DFT results

compound  space group  system  functional  remark  result
alpha-quartz SiO2  P3221  Ga on Si's site next to Ge on Si's site, charge 0, spin 1/2, about C1 symmetry, nucleus: O with 1 Ge at 1.81 Å and 1 Ga at 2.01 Å, with the most spin  r2SCAN on HSE06 geometries  HSE06, which gave the structure, may spread the hole too far; in a test radical the isotropic part was over 25% off the all-electron value  isotropic ¹⁷O hyperfine coupling a -86.8 MHz; axial ¹⁷O hyperfine coupling b (A∥ = a + 2b) -114 MHz
rocksalt MgO  -  Sc(Mg)–F(O) complex, charge 0, spin 1, about Cs symmetry, nucleus: O with 6 Mg at 2.10 to 2.14 Å, 3.59 Å from the atom with the most spin, mean of 2 alike  DFT-HSE06  the ground state is unsure  isotropic ¹⁷O hyperfine coupling a -18.3 MHz; axial ¹⁷O hyperfine coupling b (A∥ = a + 2b) -1.01 MHz; quadrupole coupling eQVzz/h of ¹⁷O 0.29 MHz; field-gradient asymmetry η 0.71; net spin on the atom (in its Voronoi cell) 0.021 electrons; net s spin on the atom (in its PAW sphere) 0.004 electrons
cubic Y2O3  Ia-3  Al on Y's site next to interstitial H, charge 0, spin 1/2, on the Y site with 6 O at a mean 2.28 Å, about C1 symmetry, nucleus: O with 4 Y at 2.23 to 2.31 Å and 1 H at 2.49 Å, 2.49 Å from the atom with the most spin  r2SCAN on HSE06 geometries  this charge is never the stable one; in a test radical the isotropic part was over 25% off the all-electron value  isotropic ¹⁷O hyperfine coupling a -12.1 MHz; axial ¹⁷O hyperfine coupling b (A∥ = a + 2b) -6.30 MHz
bixbyite In2O3  Ia-3  Zn(In)–N(O) complex, charge +1, spin 1/2, on the In site with 6 O at a mean 2.19 Å, about C1 symmetry, nucleus: O with 1 N at 1.37 Å, 1 Zn at 2.15 Å and 1 In at 2.49 Å, 1.37 Å from the atom with the most spin  DD-PBE0 on HSE06 geometries  -  isotropic ¹⁷O hyperfine coupling a -28.1 MHz; axial ¹⁷O hyperfine coupling b (A∥ = a + 2b) -44.3 MHz; quadrupole coupling eQVzz/h of ¹⁷O -10.9 MHz; net spin on the atom (in its Voronoi cell) 0.244 electrons
alpha-Al2O3  R-3c  Va(Al)–Hf(Al) complex, charge +2, spin 2, about C1 symmetry, nucleus: O with 4 Al at 1.87 to 1.98 Å, 4.84 Å from the atom with the most spin  r2SCAN on HSE06 geometries  the ground state is unsure; in a test radical the isotropic part was over 25% off the all-electron value  isotropic ¹⁷O hyperfine coupling a -8.56 MHz; axial ¹⁷O hyperfine coupling b (A∥ = a + 2b) -6.25 MHz
tetragonal rutile SnO2  -  Va(Sn)–Ta(Sn) complex, charge -2, spin 1/2, about C1 symmetry, nucleus: O with 2 Sn at 2.07 to 2.10 Å, with the most spin  DFT-HSE06  -  isotropic ¹⁷O hyperfine coupling a -50.0 MHz; axial ¹⁷O hyperfine coupling b (A∥ = a + 2b) -134 MHz; quadrupole coupling eQVzz/h of ¹⁷O -14.3 MHz; field-gradient asymmetry η 0.69; net spin on the atom (in its Voronoi cell) 0.915 electrons; net s spin on the atom (in its PAW sphere) 0.013 electrons
monoclinic ZrO2  -  Pb(Zr), charge -1, spin 1/2, about C1 symmetry, nucleus: O with 3 Zr at 2.13 to 2.23 Å and 1 Pb at 2.38 Å, 2.38 Å from the atom with the most spin  PBEsol on HSE06 geometries  this charge is never the stable one  isotropic ¹⁷O hyperfine coupling a -24.2 MHz; axial ¹⁷O hyperfine coupling b (A∥ = a + 2b) -9.58 MHz; quadrupole coupling eQVzz/h of ¹⁷O -1.06 MHz; net spin on the atom (in its Voronoi cell) 0.069 electrons
monoclinic HfO2  -  Sn(Hf)–Ba(Hf) complex, charge -1, spin 1/2, about C1 symmetry, nucleus: O with 1 Sn at 1.99 Å, 1 O at 2.04 Å, 2 Hf at 2.08 to 2.85 Å and 1 Ba at 2.48 Å, 2.04 Å from the atom with the most spin  r2SCAN on HSE06 geometries  in a test radical the isotropic part was over 25% off the all-electron value  isotropic ¹⁷O hyperfine coupling a -89.0 MHz; axial ¹⁷O hyperfine coupling b (A∥ = a + 2b) -70.3 MHz
hexagonal La2O3  -  Mn(La), charge 0, spin 2, about C1 symmetry, nucleus: O with 3 La at 2.28 to 2.34 Å, 3.15 Å from the atom with the most spin  PBEsol on HSE06 geometries  -  isotropic ¹⁷O hyperfine coupling a -1.80 MHz; axial ¹⁷O hyperfine coupling b (A∥ = a + 2b) -0.87 MHz; quadrupole coupling eQVzz/h of ¹⁷O 1.12 MHz; net spin on the atom (in its Voronoi cell) 0.021 electrons
HfZrO4  Pc  Ti(Hf)–Ga(Hf) complex, polar orthorhombic phase, Hf and Zr in alternate (001) planes, charge 0, spin 1/2, about C1 symmetry, nucleus: O with 1 Hf at 2.10 Å, 1 O at 2.17 Å, 1 Ti at 2.17 Å and 1 Zr at 2.22 Å, 2.17 Å from the atom with the most spin  PBEsol on HSE06 geometries  a lower, rearranged state exists  isotropic ¹⁷O hyperfine coupling a -50.0 MHz; axial ¹⁷O hyperfine coupling b (A∥ = a + 2b) -67.2 MHz; quadrupole coupling eQVzz/h of ¹⁷O -5.76 MHz; net spin on the atom (in its Voronoi cell) 0.433 electrons
beta-Ga2O3  -  Si(Ga)–Ca(Ga) complex, charge +1, spin 1/2, on the Ga site with 4 O at a mean 1.84 Å and the Ga site with 6 O at a mean 2.00 Å, about C1 symmetry, nucleus: O with 2 Ga at 1.91 to 2.06 Å and 1 Ca at 2.32 Å, with the most spin  PBEsol on HSE06 geometries  -  isotropic ¹⁷O hyperfine coupling a -22.8 MHz; axial ¹⁷O hyperfine coupling b (A∥ = a + 2b) -77.2 MHz; quadrupole coupling eQVzz/h of ¹⁷O -7.17 MHz; net spin on the atom (in its Voronoi cell) 0.529 electrons
InGaZnO4  P2/m  Li on Zn's site next to interstitial F, Ga and Zn ordered in rows, charge +1, spin 3/2, about C1 symmetry, nucleus: O with 2 Ga at 1.85 to 2.10 Å, 3.9 Å from the atom with the most spin  DFT-HSE06  -  isotropic ¹⁷O hyperfine coupling a -16.4 MHz; axial ¹⁷O hyperfine coupling b (A∥ = a + 2b) -32.5 MHz; quadrupole coupling eQVzz/h of ¹⁷O -9.39 MHz; field-gradient asymmetry η 0.29; net spin on the atom (in its Voronoi cell) 0.614 electrons; net s spin on the atom (in its PAW sphere) 0.011 electrons
wurtzite ZnO  -  Va(O)–S(O) complex, charge +1, spin 1/2, about Cs symmetry, nucleus: O with 4 Zn at 1.93 to 2.00 Å, 3.71 Å from the atom with the most spin, mean of 2 alike  r2SCAN on HSE06 geometries  this charge is never the stable one; in a test radical the isotropic part was over 25% off the all-electron value  isotropic ¹⁷O hyperfine coupling a -12.0 MHz; axial ¹⁷O hyperfine coupling b (A∥ = a + 2b) -3.64 MHz
rutile GeO2  -  Al(Ge)–Al(Ge) complex, charge 0, spin 1, about Cs symmetry, nucleus: O with 2 Ge at 1.88 Å and 1 Al at 1.89 Å, 2.65 Å from the atom with the most spin, mean of 2 alike  r2SCAN on HSE06 geometries  in a test radical the isotropic part was over 25% off the all-electron value  isotropic ¹⁷O hyperfine coupling a -4.08 MHz; axial ¹⁷O hyperfine coupling b (A∥ = a + 2b) -3.89 MHz
α-GaN  -  O(N)–Mn(Ga) complex, charge +1, spin 2, about Cs symmetry, nucleus: O with 3 Ga at 1.99 to 2.00 Å and 1 Mn at 2.15 Å, part of the defect, 2.15 Å from the atom with the most spin  DFT-HSE06  -  isotropic ¹⁷O hyperfine coupling a -12.1 MHz; axial ¹⁷O hyperfine coupling b (A∥ = a + 2b) -1.84 MHz; quadrupole coupling eQVzz/h of ¹⁷O 2.36 MHz; field-gradient asymmetry η 0.07; net spin on the atom (in its Voronoi cell) 0.072 electrons; net s spin on the atom (in its PAW sphere) 0.005 electrons
ZrSiO4  I4_1/amd  F(O)–Al(Si) complex, charge -1, spin 1/2, about Cs symmetry, nucleus: O with 1 Si at 1.61 Å and 2 Zr at 2.19 to 2.21 Å, 2.21 Å from the atom with the most spin, mean of 2 alike  DFT-HSE06  -  isotropic ¹⁷O hyperfine coupling a 6.08 MHz; axial ¹⁷O hyperfine coupling b (A∥ = a + 2b) -1.86 MHz; net spin on the atom (in its Voronoi cell) 0.041 electrons; net s spin on the atom (in its PAW sphere) -0.001 electrons; net p spin on the atom (in its PAW sphere) 0.002 electrons
zircon-type HfSiO4  -  Fe(Hf), charge -2, spin 2, about D2d symmetry, nucleus: O with 1 Si at 1.60 Å and 1 Hf at 2.03 Å, 2.39 Å from the atom with the most spin, mean of 4 alike  DFT-HSE06  -  isotropic ¹⁷O hyperfine coupling a -5.32 MHz; axial ¹⁷O hyperfine coupling b (A∥ = a + 2b) -1.47 MHz; quadrupole coupling eQVzz/h of ¹⁷O -3.40 MHz; field-gradient asymmetry η 0.13; net spin on the atom (in its Voronoi cell) 0.026 electrons; net s spin on the atom (in its PAW sphere) 0.002 electrons